Simulation summary

| formula | functional | remark | activation energy for migration of the Sn–vacancy pair on Ru sites along [1-100] [eV] | activation energy for migration of the Sn–vacancy pair on Ru sites along [11-2-3] [eV] |
|---|---|---|---|---|
| Sn transport along the (11-22)/[1-100] symmetric tilt grain boundary in hexagonal close-packed Ru | RPBE | the same calculation in r2SCAN missed its lab check | 2.11 | 1.72 |